magnesium nitride in #60 / DFT (r2SCAN) / mass density 2.88 g/cm³ / decomposition energy ΔE_d (compound minus competing phases) 82 meV/atom / crystal binding energy relative to isolated atoms 3.78 eV/atom; vs measured: Mg3N2 (Ia-3): density 2.71 g/cm³ (specific gravity), cohesive energy 442.96 kcal/mol (enthalpy of atomisation at 298.15 K)
TlSe-type InGaTe2 in I4/mcm / r²SCAN+rVV10 / mass density 6.12 g/cm³ / decomposition energy ΔE_d (compound minus competing phases) 79 meV/atom / crystal binding energy relative to isolated atoms 3.02 eV/atom / DOS(E_F) 0.05 per eV per atom
W6B2Se6S9 in #157 / r²SCAN+rVV10 / mass density 7.09 g/cm³ / decomposition energy ΔE_d (compound minus competing phases) 33 meV/atom / crystal binding energy relative to isolated atoms 5.32 eV/atom
BaSr3Sc2Ga2O10 in #1 / DFT (r2SCAN) / mass density 5.03 g/cm³ / decomposition energy ΔE_d (compound minus competing phases) 8 meV/atom / crystal binding energy relative to isolated atoms 5.81 eV/atom
Sc2Si4O11 in C2 / DFT (r2SCAN) / mass density 3.25 g/cm³ / decomposition energy ΔE_d (compound minus competing phases) 34 meV/atom / crystal binding energy relative to isolated atoms 6.67 eV/atom
Sc4Mo3 in #148 / DFT (r2SCAN) / mass density 5.67 g/cm³ / decomposition energy ΔE_d (compound minus competing phases) 155 meV/atom / crystal binding energy relative to isolated atoms 4.56 eV/atom / DOS(E_F) 0.70 per eV per atom
CsAsO3 in #33 / DFT (r2SCAN) / mass density 3.88 g/cm³ / decomposition energy ΔE_d (compound minus competing phases) -18 meV/atom / crystal binding energy relative to isolated atoms 4.08 eV/atom
BeNiO2 in P42/mmc / DFT (r2SCAN) / mass density 5.03 g/cm³ / decomposition energy ΔE_d (compound minus competing phases) 97 meV/atom / crystal binding energy relative to isolated atoms 5.51 eV/atom